Computed values

| compound | symmetry | theory | result |
|---|---|---|---|
| Sc<sub>5</sub>Pd<sub>4</sub>Zn | P4/mmm | r2SCAN meta-GGA | elastic constant (C11) 156 GPa; elastic constant (C12) 87.1 GPa; elastic constant (C13) 97.8 GPa; elastic constant (C33) 125 GPa; elastic constant (C44) 44.0 GPa; elastic constant (C66) 51.2 GPa |
| SrMg2Ir2B | P4/mmm | r2SCAN meta-GGA | quadrupole coupling size (Mg) 7.59 MHz; highest NQR line (Mg) 2.28 MHz; field gradient Vzz (B) 2.20 ×10²¹ V/m²; field gradient's asymmetry (B) 0.00; quadrupole coupling size (B) 2.16 MHz; highest NQR line (B) 1.08 MHz |
| Pd2Cu | P63/mmc | r2SCAN meta-GGA | colour CIELAB (L*) 82; colour CIELAB (a*) 2; colour CIELAB (b*) 2; colour CIELAB (C*) 3 |
| Sc<sub>4</sub>RuPt<sub>3</sub> | P4/mmm | r2SCAN meta-GGA | unscreened plasma energy of free electrons 5.92 eV; least unscreened plasma energy over polarisations 5.67 eV; lowest plasmon 11.47 eV; plasmonic quality −ε1/ε2 at 633 nm 0.75; sunlight absorbed by an opaque piece 38 %; daylight through a 10 nm film 46 % |
| UNi<sub>4</sub>Al | F-43m | r2SCAN meta-GGA | absorption of a small sphere in water (400 to 700 nm) 11 μm²/μm³; absorption of a small sphere in water (700 to 1350 nm) 4.1 μm²/μm³ |
| MoCr<sub>2</sub>Pt<sub>9</sub> | P4/mmm | r2SCAN meta-GGA | formation energy -0.31 eV per atom |
| Th<sub>3</sub>SnC | Cmcm | r2SCAN meta-GGA | colour CIELAB (L*) 79; colour CIELAB (a*) 1; colour CIELAB (b*) 5; colour CIELAB (C*) 5 |
| RaPbCl4 | P4/mmm | HSE06 hybrid DFT | calculated least direct gap 4.68 eV; calculated band gap with spin-orbit coupling 3.79 eV; calculated least direct gap with spin-orbit coupling 4.17 eV |